| Compound | System | Method | Remark | Result |
|---|---|---|---|---|
| non-crystalline HfO2 with 6.7 surface OH groups per square nanometer | reaction O-[C3H9Si]* + Ru(EtCp)2 → O-Ru(EtCp)* + [C3H9Si]EtCp (Ru(EtCp)2 = bis(ethylcyclopentadienyl)ruthenium) at a full inhibitor layer of (dimethylamino)trimethylsilane (bound by SiMe3(NMe2) + H* → SiC3H9* + C2H7N; 2.5 per nm²), 1.19 nm² surface unit cell | HSE06-D3(BJ)//r2SCAN+rVV10 | not checked against measurements; from a constrained structure, not a true saddle; one patch of a glass that a learned potential made | apparent activation energy relative to the separated reactants 4.34 eV; activation energy Ea referenced to the adsorbed state 5.35 eV |
| hydrogenated a-C containing 36 atom % H (C96H54 supercell) | one NH3 molecule, site: one cell's bottleneck, ring: 17 C, center to nearest atom of undisturbed glass: 1.54 Å, shortest contact: H–H 1.67 Å | rev-vdW-DF2 on r2SCAN+rVV10 geometries | not checked against measurements; the glass is a bond-switching model; for the intact gas, which may also react with the glass | activation energy of permeability (peak of the lowest-barrier path across the glass, gas-phase reference) 1.87 eV; migration energy Em (deepest site to the peak of the lowest-barrier path across the glass) 2.14 eV |